Calculated properties

Calculations on a (010)-oriented surface of ordered Ga0.75Al0.25P0.25As0.75 [Cm] (slab thickness = 4.0 Å) with PET-OMat-S (machine-learned potential) yield a surface energy per unit area of 0.5 J/m². With r2SCAN, we obtain for MgCd4HgSeS5 [Cm] a crystal density of 4.929 g/cm³, an avg. NN distance r_NN of 2.523 Å, a length of lattice vector a of 15.38 Å, a lattice parameter b of 4.185 Å, a cell length c of 9.914 Å and a conventional-cell β of 105.2 deg. Calculations on the neutral point defect V_{Ge} (site 4 of 4) in SnSi2Ge3 [Cm] (supercell size: 36 atoms, reference: pure elements) with PBE (remark: doubtful) yield a defect formation enthalpy ΔH_f of 3.2 eV. Calculations on a (11-20)-oriented surface of δ-WN [P-6m2] (slab thickness = 5.7 Å) with vdW-DF-C09 yield an E_vac − E_F of 4.3 eV. As measured, WN (phase not stated) has a work function of 5 eV (capacitor top electrode material). Calculations on a sheet of rhombohedral Bi2Te3 [R-3m] (2 layers) with r2SCAN+rVV10 yield a m_h* (harmonic average over directions) of 5.634 m0. With SevenNet-0 (machine-learned potential), we obtain for WMo3Pt2Ag2 [Pm] a Voigt–Reuss–Hill shear modulus of 46.52 GPa and a Hill-averaged Young's modulus of 128.9 GPa. Calculations on Mo2As2O [R-3m] with PBEsol yield a volume of 20 Å³ per atom. Calculations on a sheet of WMoS2Se2 [Cm] (1 layer) with LDA yield a CBM depth below vacuum of 4.2 eV.